{"formula": "LuInGa2O6", "sg": "P-3m1", "xc": "GGA-PBEsol", "mean electron mass [electron masses]": 0.28}
{"formula": "beta-Co", "xc": "MACE-MPA-0 (machine-learned potential)", "longitudinal speed of sound in a polycrystal [km/s]": 6.218, "transverse speed of sound in a polycrystal [km/s]": 3.429, "elastic Debye temperature [K]": 513.1, "measured": "Debye temperature = 410 K (cubic); Co (P63/mmc): transverse speed of sound = 3.1 km/s (293 K); Co (hcp, P63/mmc): longitudinal speed of sound = 5798 m/s (polycrystal)"}
{"formula": "WMo2N3", "sg": "P-3m1", "xc": "SevenNet-0 (machine-learned potential)", "shear modulus (Hill average) [GPa]": 129.5, "Young's modulus (Hill average) [GPa]": 348.3, "energy relative to the P-6m2 order [meV/atom]": 1.072, "Poisson's ratio (Hill average)": 0.345, "longitudinal speed of sound in a polycrystal [km/s]": 6.959, "transverse speed of sound in a polycrystal [km/s]": 3.389}
{"formula": "In4Ga2AsSb5", "sg": "P3m1", "xc": "PET-OMAD-S (machine-learned potential)", "elastic constant C44 [GPa]": 18.71}